crystal	case	method	remark	energy relative to the wurtzite phase [meV per formula unit]
zinc blende AlN with Zn on 8.33% of the cation sites and Si on 8.33% of the cation sites	stress-free, one quasi-random Al40Zn4Si4N48 cell	DFT (r2SCAN)	not checked against measurements	10.8
zinc blende GaN with Ge on 18.8% of the cation sites and compensating vacancies on 6.25% of the cation sites	stress-free, one quasi-random Ga36Ge9N48 cell	r²SCAN+rVV10	not checked against measurements	27.1
cubic zinc-blende GaN with 25% of the cations substituted by Ca and 25% by Ti	zero pressure, one Ga24Ca12Ti12N48 SQS	DFT (LDA)	not checked against measurements	107.9
GaN, layered hexagonal, buckling suppressed by constraint, cation-site dopants Mg (16.7%) and Zr (16.7%)	zero pressure, one Ga32Mg8Zr8N48 SQS	DFT (LDA)	not checked against measurements	214.9
Lu-substituted AlN in the layered hexagonal phase, kept flat, with Lu at 33.3% cation-site occupancy	zero pressure, one Al32Lu16N48 SQS	DFT-PBEsol	not checked against measurements	130.6
Cr-doped rocksalt AlN with 41.7% of the cation sites substituted	zero pressure, one Al28Cr20N48 SQS	HSE06 on r²SCAN+rVV10 geometries	the same calculation in r2SCAN+rVV10 missed its lab check; a structure wasn't relaxed in its final electronic state; an electronic state is unsure; a structure has almost no gap, so the k-mesh may be too coarse; sensitive to the k-mesh or electronic state	-284.2
cubic zinc-blende GaN with 8.33% of the cations substituted by Ca and 8.33% by Si	zero pressure, one Ga40Ca4Si4N48 SQS	DFT (LDA)	not checked against measurements	-6.6
B-substituted GaN in the layered hexagonal phase, kept flat, with B at 2.08% cation-site occupancy	zero pressure, one Ga47BN48 SQS	DFT (LDA)	not checked against measurements	480.4
layered hexagonal ZnO (layers constrained to be planar) with 50% of the cations replaced by Mg atoms that fill adjacent basal planes one after another	fully relaxed Zn24Mg24O48 supercell	r²SCAN+rVV10	not checked against measurements	1.7
B3 (zinc blende) Al0.67Sc0.33N substitutionally doped with 2.08 cation% Ti and 2.08 anion% C	zero pressure, one Al31Sc16TiCN47 SQS	DFT-PBEsol	not checked against measurements	103.9
Ca-doped rocksalt ZnO with 33.3% of the cation sites substituted	zero pressure, one Zn32Ca16O48 SQS	DFT (r2SCAN)	the same calculation in r2SCAN+rVV10 missed its lab check	54.0
cubic zinc-blende Al0.67Sc0.33N with 33.3% of the cations substituted by Ga	zero pressure, one Sc16Al16Ga16N48 SQS	DFT (LDA)	not checked against measurements	74.3
Y-substituted Ga0.75Sc0.25N in the layered hexagonal phase, kept flat, with Y at 16.7% cation-site occupancy	zero pressure, one Ga28Sc12Y8N48 SQS	DFT (r2SCAN)	not checked against measurements	173.9
In-substituted AlN in the layered hexagonal phase, kept flat, with In at 50% cation-site occupancy	zero pressure, one Al24In24N48 SQS	DFT (LDA)	not checked against measurements	322.7
GaN, layered hexagonal, buckling suppressed by constraint, cation-site dopants Mg (4.17%) and Ti (4.17%)	zero pressure, one Ga44Mg2Ti2N48 SQS	DFT-PBEsol	not checked against measurements	402.9
cubic zinc-blende GaN with 25% of the cations substituted by Gd	zero pressure, one Ga36Gd12N48 SQS	HSE06 on r²SCAN+rVV10 geometries	not checked against measurements	80.3
cubic zinc-blende GaN with 8.33% of the cations substituted by Mg and 8.33% by Ti	zero pressure, one Ga40Mg4Ti4N48 SQS	DFT-PBEsol	not checked against measurements	5.8
rocksalt-structured GaN with 25% of its cation sites taken by Mg and 25% by Si	zero pressure, one Ga24Mg12Si12N48 SQS	DFT (r2SCAN)	the same calculation in r2SCAN+rVV10 missed its lab check	639.2
cubic zinc-blende AlN with 6.25% of the cations substituted by B	zero pressure, one Al45B3N48 SQS	HSE06 on r²SCAN+rVV10 geometries	not checked against measurements	49.5
Si-doped rocksalt GaN with Si on 12.5% of cation sites and charge-compensating cation vacancies on 4.17%	zero pressure, one Ga40Si6N48 SQS	HSE06 on r²SCAN+rVV10 geometries	the same calculation in r2SCAN+rVV10 missed its lab check	838.8
hexagonal Al0.67Sc0.33N (layered, basal planes fixed flat) with 18.8% Mg cation-site occupancy and a compensating N-site vacancy fraction of 6.25%	zero pressure, one Al23Sc16Mg9N45 SQS	HSE06 on r²SCAN+rVV10 geometries	not checked against measurements	-22.2
Sc-doped rocksalt AlN with 33.3% of the cation sites substituted	zero pressure, one Al32Sc16N48 SQS	DFT (r2SCAN)	the same calculation in r2SCAN+rVV10 missed its lab check	163.4
Lu-doped rocksalt AlN with 8.33% of the cation sites substituted	zero pressure, one Al44Lu4N48 SQS	DFT (LDA)	the same calculation in r2SCAN+rVV10 missed its lab check	200.8
rock salt ZnO with Mg on 8.33% of the cation sites	stress-free, one quasi-random Zn44Mg4O48 cell	HSE06 on r²SCAN+rVV10 geometries	the same calculation in r2SCAN+rVV10 missed its lab check	227.5